Calculated properties

compound  symmetry  case  method  remark  result
orthorhombic carborundum  Imm2  +1.6% biaxial strain in the (100) plane  PBEsol  -  elastic strain energy 9.028 meV/atom; mean biaxial stress (tension positive) 8.185 GPa
Ba2AuAs  R-3m  -  PET-MAD-S 1.6+D3(BJ) (machine-learned potential)  -  bulk modulus K 30 GPa
trigonal CsGaSbH  P3m1  -  r2SCAN  doubtful: two programs disagree under PBEsol  static relative permittivity 11.3
monoclinic Sn2Pb2S2TeSe  Pm  +2.4% uniaxial strain along [100], other dimensions held  LDA  -  elastic strain energy 2.142 meV/atom; applied uniaxial stress (σ > 0 for tension) 1.073 GPa
Hg3MgZn3Se7  P1  -  r2SCAN  -  formation enthalpy -0.67 eV atom⁻¹
δ-Pd2Al3  -  at 3 GPa  r2SCAN  -  change in cell volume -2.007 %
cubic MgZnTl2F6  Fm-3m  -  vdW-DF3-opt1  -  formation enthalpy -2.57 eV atom⁻¹
rhombohedral CaIn2TiO6  R3  at 9 GPa  LDA+U  -  calculated smallest valence-to-conduction band gap at the same k-point 3.011 eV
triclinic FrRuCl2F4  P-1  -  MS-PBEl  not the ground state  formation enthalpy -1.65 eV atom⁻¹
Pt5Sn2  P4/mmm  -  r2SCAN  -  electronic density of states near the Fermi level (within about 0.2 eV) 0.195 states/eV per atom
ScGaY2N4  Cmmm  -  PBEsol  without LO-TO splitting  highest-frequency Γ mode without LO–TO splitting 641 1/cm
Hf2ZrCuN  P4/mmm  -  r²SCAN-L  -  volume per atom 16.7 Å^3/atom